Calculated properties

compound & space group & system & method & result \\
\hline
τ4-FeAl3Si2 & Pbcn & gallium at the silicon position (GaSi), 1 in every 8 substituted & r²SCAN+rVV10 & density of states within about 0.4 eV of the Fermi energy 0.247 states/eV per atom \\
ZrTi3Co4Ge4 & Cm & - & GGA-PBEsol & cell volume per atom 14.0 Å³/atom \\